DFT results

[r2SCAN+D3(BJ)] V2Sn3Se10 in P-3m1, #164: cell volume per atom = 23.9 Å3/atom
[r²SCAN] Si2PN3 in P2_1, #4, lattice parameters set to Ge2PN3 values: computed Eg^dir = 2.277 eV
[SCAN+rVV10] C9H11ClN2O in P-1, #2, external pressure of 2 GPa (remark: doubtful): orientationally averaged effective hole mass (harmonic average) = 1.636 m_e
[PET-OMat-S (machine-learned potential)] WMoIr2Ni4 in Amm2, #38: bulk modulus = 266 GPa
[r²SCAN] Ti2CuAl2 in I4mm, #107, biaxial ε∥ = -2%, (001) plane: unit-cell edge length a = 2.791 Å, unit-cell parameter c = 18.93 Å, mass density = 4.805 g/cm3, avg. NN distance rNN = 2.669 Å, shortest Al nearest-neighbour distance = 2.528 Å, d_max from Al to its first coordination shell = 2.842 Å
[HSE06] Tl2NbO3F in I4mm, #107: cell volume per atom = 17.5 Å3/atom
[r²SCAN] HfTa2Ge2 in P4/mbm, #127: cell volume per atom = 17.1 Å3/atom
[r²SCAN] FeCo4Pt in P6/mmm, #191, under +4.5% shear between [0001] and [11-20]: DOS spin polarization near EF = -65.28 %, largest local magnetic moment (spin contribution) = 3.075 Bohr magnetons, E(ε) − E(0) = 0.579 meV per atom, shear stress σs = -0.014 GPa